Calculated properties

CaMg4Te5 (I4/mmm); r2SCAN+rVV10; relative mass loss Δm/m<sub>0</sub> for the first Te removal step: 65.8 %